S hopping along Si³⁺-O-Si⁴⁺ at a Si(110)/SiO2 interface, model C (across 13: Si-O-Si 136°); HSE06 (VASP, on relaxed structures, arrangements: 3, test path: True); E_mig 1.41 eV
O hopping along O-Si⁴⁺-O at a Si(001)/SiO2 interface, model A (around 12: Si-O-Si 136° and 139°); r²SCAN (VASP, relaxed, cutoff ev: 600, force limit: 0.02, test path: True); E_mig 0.83 eV
P migration along the O–Si⁴⁺–O path in a-SiO2 (model A, around site 79, Si–O–Si angles 137° and 138°); r²SCAN (VASP, on a learned potential's structure); E_mig 1.95 eV
Ge jump along Si⁺–Si²⁺–O at the SiO2/Si(110) interface (model C, entry no. 38, r(Si–Si) = 2.36 Å, θ(Si–O–Si) = 139°); r²SCAN (VASP, relaxed, arrangements: 3, force limit: 0.02, mesh: 3); E_mig 0.39 eV
Si migration along the Si¹⁺–O–Si⁴⁺ path at the Si(110)/SiO2 interface under -0.1% strain (model A, across 8, ∠Si–O–Si = 135°); r²SCAN (VASP, relaxed, arrangements: 3, test path: True); E_mig 1.90 eV
C hopping along Si³⁺-O-Si⁴⁺ at a Si(110)/SiO2 interface, model A (across 12: Si-O-Si 141°) at -0.1% strain; r²SCAN (CP2K, on a learned potential's structure, basis: DZVP); E_mig 0.66 eV
H hopping along Si⁰-Si²⁺-O at a Si(001)/SiO2 interface, model B (entry 20: Si-Si 2.36 Å, Si-O-Si 142°); HSE06; E_mig 1.31 eV